## YLuB4C4 (P4/m, tetragonal), neutral yttrium on the lutetium site (Y_Lu), 40-atom cell, from the pure elements
SevenNet-l3i5 (machine-learned potential) results
formation energy E_f: -0.1 eV

## wurtzite aluminium phosphide (P6_3mc, hexagonal), neutral hydrogen interstitial defect (H_i), 36-atom cell, Al-rich
AM05 results
remark: doubtful: it includes the strain energy of another functional's geometry
formation energy E_f: 2.0 eV

## HfSTe, neutral hafnium vacancy (V_Hf) in a sheet, under +2% of biaxial strain in its plane, 36-atom cell, from the pure elements
MACE-MPA-0 (machine-learned potential) results
formation energy E_f: 4.7 eV

## Ge2SeTe (Cm), neutral Te-on-Se antisite (site 2 of 3), 36-atom cell, from the pure elements
optB88-vdW results
remark: doubtful: it includes the strain energy of another functional's geometry
formation energy E_f: 0.4 eV

## MgPbO2 (P4mm, tetragonal), neutral magnesium vacancy (V_Mg) (site 3 of 3), 24-atom cell, from the pure elements
TPSS results
remark: doubtful: it includes the strain energy of another functional's geometry
formation energy E_f: 7.0 eV

## HfNBr (hafnium nitride bromide), neutral bromine vacancy (V_Br) in a sheet, 24-atom cell, from the pure elements
DFT (PBEsol) results
formation energy E_f: 3.9 eV

## antiferrodistortive strontium titanium oxide, neutral oxygen vacancy (V_O) (6-fold site), 40-atom cell, from the pure elements
DFT (PBE) results
remark: doubtful: it includes the strain energy of another functional's geometry
formation energy E_f: 5.1 eV

## WO3 (tungstic oxide) (P4/mmm, tetragonal), neutral tungsten vacancy (V_W), under +2% of biaxial strain in the (001) plane, 32-atom cell, O-rich
DFT (PBEsol) results
formation energy E_f: 9.3 eV

## Ga2TeSe (P-6m2), neutral Te vacancy, 32-atom cell, from the pure elements
r2SCAN+D3(BJ) results
remark: doubtful
formation energy E_f: 2.6 eV

## Zr2As3Se (P4mm, tetragonal), neutral zirconium vacancy (V_Zr) (next to 8 As and 1 Se), 24-atom cell, from the pure elements
SCAN results
remark: doubtful: it includes the strain energy of another functional's geometry
formation energy E_f: 4.6 eV

## SnGe2Sb2Te6 (Cm, monoclinic), neutral native antimony interstitial (Sb_i), 33-atom cell, from the pure elements
r2SCAN+rVV10 results
remark: doubtful: it includes the strain energy of another functional's geometry
formation energy E_f: 1.5 eV

## IrCoCu2Al4 (Cmm2, orthorhombic), neutral aluminum vacancy (V_Al) (site 3 of 3), 32-atom cell, from the pure elements
MACE-MPA-0 (machine-learned potential) results
formation energy E_f: 2.6 eV